Compound & Space group & Case & Method & Remark & Result \\
\hline
alpha-Al2O3 & R-3c, no. 167 & Be(Al), charge +1, spin 1, about C1 symmetry, nucleus: Al with 6 O at 1.84 to 2.02 Å, 1.98 Å from the atom with the most spin & DD-PBE0 on HSE06 geometries & the isotropic part lacks core polarization & isotropic hyperfine parameter a for ²⁷Al -12.0 MHz; axial part b of the aluminum-27 hyperfine interaction (A∥ = A_iso + 2b) -0.48 MHz \\
the reaction CoCl2* → CoCl* + Cl* on Si-terminated CoSi2(111) precovered with 3.6 N(CH3)2 per nm² & - & 1.12 nm² cell & rev-vdW-DF2 & the layer rearranges into a higher form than its reference, and a lower one may exist & TS Co···Cl distance (bond cleavage) 2.63 Å; TS imaginary mode frequency with a frozen slab (absolute value) 79 cm^-1; total net Bader charge of the adsorbed species in the TS geometry -0.99 e; zero-point energy contribution to the forward activation barrier -0.02 eV \\
Co_5/α-cristobalite SiO2(101) with 4.9 single Si–OH groups per nm² & - & lowest-energy 2D structure, lying flat & r2SCAN+rVV10 & may include a change of the surface itself; the flat form isn't level & shortest Co-Co internuclear distance in the cluster 2.21 Å; nearest-neighbour distance to surface O 2.12 Å; Σq_Bader over the cluster atoms 0.23 e; μ_spin(cluster), Hirshfeld 10.9 Bohr magnetons; E_adh, frozen free-cluster reference (positive = bound) 1.73 eV \\
gas-phase ion-pair formation e⁻ + TeMe(OSiMe3) → TeMe⁻ + OSiMe3⁺ (rearranged) + e⁻ & - & - & r2SCAN-D4//ωB97X-D3(BJ) & not checked against measurements & Eth (thermochemical, 0 K) 7.11 eV \\
O interstitial in amorphous In-Ga-Zn-O (In:Ga:Zn = 1:1:2) & - & at a site where it rests at charge 0 as a peroxide ion, with O bonded to Zn at 1.97 Å, In at 2.17 Å, and O bonded to Zn at 2.06 Å, Zn at 2.06 Å, Zn at 2.41 Å, Fermi level at the conduction band minimum, against ½O2 & HISS & a learned potential made the glass; not checked against measurements, and a related check on crystals missed; one site in one model & defect formation energy, q = 0 0.84 eV; defect formation energy, q = -2 -1.67 eV \\
second transition state in the aqueous cleavage of the Ga-O bond of Ga(OH)2(H2O)-OIn(OH)2(H2O) (a cluster model of an oxide of In, Ga, Zn or Sn, such as IGZO or ITO) by oxalic acid & - & 3 further explicit waters, etchant at 1 mol/L, a path on which the metal first binds the new group; at this point: Ga-O breaks & B3LYP-D4/C-PCM & - & Ga–O(leaving group) distance 2.883 Å; imaginary frequency (absolute value) 73 cm^-1 \\
Nb & Im-3m, no. 229 & Nb-site Sc impurity at the screw dislocation (b = 1/2⟨111⟩), slip vector 1/2⟨111⟩, line sense along ⟨111⟩, one defect per 8.5 Å of dislocation length & PBEsol & the same calculation in r2SCAN missed its lab check in other metals & segregation energy to the dislocation, sign chosen so that positive means attraction 0.26 eV \\
N1 Ti1 & Fm-3m, no. 225 & K diffusion via vacancies, substituting for Ti, as a complex with a vacant Ti site & optB86b-vdW on r2SCAN geometries & not checked against measurements; activation energies built on it missed their lab check & migration barrier in all three dimensions 3.61 eV; highest transition-state energy among the impurity hops, referenced to the ground-state impurity–vacancy complex 2.12 eV \\
amorphous Cu50Zr50 with one Zr atom replaced by Sb & - & avg. over sites & PBEsol on r2SCAN geometries & the same calculation in r2SCAN missed its lab check; a learned potential made the glass; only 1 site gave a value; sites were chosen for an easy hop of the host's atom & Ea(vacancy hop) − Ea(Zr self-hop), from barrier difference minus vacancy binding 0.21 eV \\
monoclinic ZrO2 & - & Mg(Zr)–C(O) pair, charge -2, on the O site with 3 Zr at 2.05 to 2.16 Å, atom: O with 2 Zr at 2.01 to 2.14 Å and 1 Mg at 2.06 Å, 2.1 Å from the defect & HSE06 ΔSCF on r2SCAN geometries & such values missed their lab check & ΔEB(O 1s) relative to the same site in the perfect lattice -0.79 eV; O 1s binding energy minus its site-averaged value in the defect-free lattice -1.04 eV \\
Hf1 O4 Zr1 & Pc, no. 7 & H(i)–Ti(Hf) pair, polar orthorhombic phase, Hf and Zr in alternate (001) planes, charge -3, spin 1, about C1 symmetry, nucleus: O with 1 Hf at 2.00 Å, 1 Zr at 2.08 Å and 1 Ti at 2.22 Å, 2.22 Å from the atom with the most spin & r2SCAN on HSE06 geometries & - & ¹⁷O quadrupolar coupling constant CQ 1.16 MHz; net spin within the atom's Voronoi cell 0.033 electrons \\
amorphous Ga-Zn oxide (Ga:Zn = 1:5) & - & O atom (bonded to 1 Ga and 3 Zn; 3.04 Å from the defect) at an O vacancy (charge 0; the missing O was bonded to 1 Ga and 3 Zn; nearest metals Ga at 1.4 Å, Zn at 1.7 Å, Zn at 2.0 Å, Zn at 2.3 Å and Zn at 3.4 Å) & HSE06 on r2SCAN geometries & such values missed their lab check; a learned potential made the glass & ¹⁷O quadrupolar coupling constant C_Q 2.82 MHz \\